{"compound": "Si dangling bond back-bonded to three Si atoms near the Al₂O₃/Si(001) interface", "system": "0.9 Å into the Si from interface 1, the upper (001) face of Si against Al2O3, total charge 0, reaction: Si• + NH3 → Si-NH2 + H", "method": "RPBE", "remark": "one path at one site in one model; the bonds that change differ from those named; the released atom ends up bonded, not free; not checked against measurements", "Ea (forward) [eV]": 1.72}
{"compound": "La₂Pd₂In", "space_group": "P4/mbm", "system": "r2SCAN lattice parameters and atomic positions", "method": "LAK + Boltzmann transport with a constant relaxation time", "remark": "the same calculation in r2SCAN missed its lab check on Hall coefficients for a constant mean free path; the mean Hall coefficient's sign depends on the scattering that is assumed", "ordinary RH at 295 K (H ∥ a, low-field limit, negative if electron-like) [×10⁻¹⁰ m³/C]": -0.977, "low-field ordinary RH (295 K, H ∥ c) [×10⁻¹⁰ m³/C]": -0.883, "ordinary RH at 295 K (low-field limit, directional average, negative if electron-like) [×10⁻¹⁰ m³/C]": -0.946}